Calculated properties

* bare W(110) versus amorphous SiO2 with 4.1 OH per nm², initial uptake of HfCl4 after the inhibitor 1-hexene (100 Pa; a layer with a one-molecule gap in each cell wherever it stays), precursor at 10 Pa: transition-state theory on optB88-vdW//r2SCAN+rVV10 (no better than guessing on published processes) (remark: r2SCAN+rVV10 missed its lab check on sticking probabilities; first steps on ideal surfaces, not a film's selectivity; one patch of a glass that a learned potential made; the limits are for a further step that takes 1 s or no time; the slab has a lower form; this approach missed its lab check on selectivity; uptake on SiO2 is rough; uptake on W(110) is rough) lower limit of log10 of the uptake rate on W(110) over that on SiO2 (150 °C) -2.0, lower limit of log10 of the uptake rate on W(110) over that on SiO2 (250 °C) -5.1, lower limit of log10 of the uptake rate on W(110) over that on SiO2 (350 °C) -7.0, upper limit of log10 of the uptake rate on W(110) over that on SiO2 (150 °C) -0.2, upper limit of log10 of the uptake rate on W(110) over that on SiO2 (250 °C) -0.7, upper limit of log10 of the uptake rate on W(110) over that on SiO2 (350 °C) -1.2